Simulation summary

We ran r2SCAN on an O atom (bonded to 1 In, 2 Ga and 1 Zn; 2.96 Å from the defect) at interstitial H (charge -1; as H on metal; nearest metals Zn at 1.7 Å, In at 2.0 Å, Zn at 2.1 Å, Ga at 2.7 Å and Ga at 3.4 Å) in amorphous InGaZnO4 (cooled at 270 K/ps) (remark: not checked against measurements; a learned potential made the glass; usually not the lowest form at this charge; without the cell's charged background, about 0.2 eV higher per unit of positive charge; with the core hole its sign may differ) and found that its O 1s binding energy shift in the initial-state approximation, relative to the O mean in the pristine film is 0.23 eV and its change in the atom's initial-state O 1s binding energy on introducing the defect is 0.02 eV.